## oxidation of Si(OH)3–Ge(SiH3)3 (SiGe model cluster) at the Si–Ge bond by CH3COOOH(aq), explicit solvation by 3 extra waters, 1 molar etchant, oxidation in more than one elementary step
ωB97M-V/SMD//B3LYP-D4 results
remark: this method missed its lab check
electronic energy of the entrance-channel complex relative to the separated-reactant asymptote: -53.0 kJ/mol
electronic energy of the first transition state (Si–O bond formation with hydrogen transfer) with respect to the isolated reactants: 4.9 kJ/mol
electronic energy change on forming the intermediate adduct from the isolated reactants: -13.4 kJ/mol
ΔEel of the second saddle point vs. separated reactants, Ge-O forms, Si-Ge breaks and O-O breaks: 0.9 kJ/mol
product complex (PC) electronic energy relative to infinitely separated reactants: -512.2 kJ/mol

## silicon native-oxide cluster Si(OSiH3)(SiH3)2-H: hydrolytic Si-H cleavage by water assisted by H3PO4 in aqueous solution, explicit solvation by 3 further H2O, 1 mol dm⁻³ etchant, by an associative mechanism
ωB97M-V/SMD//B3LYP-D4 results
remark: this method missed its lab check
electronic energy of the entrance-channel complex relative to the separated-reactant asymptote: -35.5 kJ/mol
ΔE_elec of TS1 (Si-O formation) vs. separated reactants: 28.6 kJ/mol
electronic energy of formation of the first intermediate (adduct) from the isolated reactants: 19.4 kJ/mol
electronic energy of TS2 (2 H transfers) relative to the separated reactants: 36.8 kJ/mol
Eel(INT2, adduct) − Eel(separated reactants): 36.4 kJ/mol
electronic energy of the third transition state relative to the separated reactants (Si-H breaks and 2 H transfers): 52.0 kJ/mol